## monoclinic ordered ThSbSe₀.₅S₀.₅ [P2₁/m], at a pressure of 3 GPa
r2SCAN meta-GGA results
DOS within ~0.4 eV of E_F: 0.494 states/eV per atom

## hexagonal ordered Ta₀.₅Nb₀.₅N [P6̄m2], P6̄m2-type order, 50% pairs of dissimilar atoms
DFT (PBE) results
DOS within ~0.4 eV of E_F: 0.189 states/eV per atom